Crystal; System; Method; Remark; ¹⁷O QCC (C_Q) [MHz]; EFG asymmetry parameter η
amorphous InGaZnO4; O atom (bonded to 1 In, 1 Ga and 1 Zn at 1.85 to 2.01 Å), defect-free, quenched sample 1; r2SCAN meta-GGA; "such values missed their lab check; a learned potential made the glass"; 5.22; 0.19